fluorinated monoclinic HfO2(-111), with 18.3 F per nm², Cl atom (bonded to Al, and to Hf of the surface) of intact adsorbed AlMe2Cl, coverage 0.76 per nm² / r²SCAN on r²SCAN+rVV10 geometries (remark: the surface is metastable, as it has a lower form; a bond of the surface opens) / Bader charge on Cl in the ground state: -0.74 e / Bader charge on Cl in the core-hole state, including the charge of the hole: 0.00 e / change in adsorbate Bader electron population from the ground state to the core-hole state (overestimates electron transfer): 0.17